First-principles data

| Crystal | Space group | Theory | Result |
|---|---|---|---|
| CsRbBeF4 | P21/m | r²SCAN | B/G ratio 2.53; v_l 2.99 km s⁻¹; transverse sound velocity 1.52 km s⁻¹; mean acoustic wave velocity 1.71 km s⁻¹; Debye characteristic temperature 191 K; minimum lattice thermal conductivity κ_min 0.47 W/m·K |
| lanthanum iron cobalt boride (LaFeCoB2) | I-4m2 | r²SCAN | DOS(E_F) 0.31 per eV per atom |
| RbTl2GeS3 | C2/m | r2SCAN+rVV10 | enthalpy of formation -0.71 eV atom⁻¹ |
| neodymium copper germanide (Nd3Cu4Ge4) | Immm | r²SCAN | L* 73; a* value 1; b* coordinate in CIELAB colour space -2; C* (CIELAB color) 3 |
| lanthanum cobalt rhodium oxide (La2CoRhO6) | P2_1/c | r2SCAN+U | E_above_hull 0.0 meV atom⁻¹; ρ 7.16 g/cm3 |
| LaAgGeTe3 | P2_1/m | r2SCAN+rVV10 | incompressibility 40 GPa |
| indium gallium fluoride (InGaF6) | R-3 | HSE06 | computed band gap 6.98 eV |
| calcium nickel carbide (CaNiC2) | Amm2 | r²SCAN | absorption cross section per unit volume of a small sphere in water from 400 to 700 nm 16 μm²/μm³; absorption cross section per unit volume of a small sphere in water from 700 to 1350 nm 2.3 μm²/μm³ |
| CaVSi4O11 | Pna2_1 | r2SCAN+U | electron effective mass m_n* (density of states) 26 m_e; N_C (300 K) 3.4e+21 per cm³; energy separation to the next conduction band of the same spin 0.00 eV; valence band DOS mass 25 m_e; effective density of states for holes at T = 300 K 3.1e+21 per cm³; spacing between the uppermost valence band and the next one of like spin 0.00 eV |
| uranium nickel carbide (UNiC2) | P4/nmm | HSE06 | computed band gap 0.00 eV |
| intermetallic Ti2Ir | I4/mmm | r²SCAN | plasma energy 4.00 eV; rms Fermi velocity ⟨v_F²⟩^(1/2) 4.92 ×10⁵ m/s; bulk resistivity × electron mean free path 15.2 ×10⁻¹⁶ Ω m²; minimum plasma frequency 3.21 eV; largest principal plasma frequency 4.34 eV; ρ_0λ along the best axis 13.0 ×10⁻¹⁶ Ω m² |
| K2PaPuSe4 | P2/m | r2SCAN+rVV10 | Pa 6d partial density of states at the Fermi level per eV per Pa atom 0.49; Pa 5f partial density of states at the Fermi level per eV per Pa atom 1.81; Pu 6d partial density of states at the Fermi level per eV per Pu atom 0.27; Pu 5f partial density of states at the Fermi level per eV per Pu atom 1.96; Se 4p partial density of states at the Fermi level per eV per Se atom 0.040 |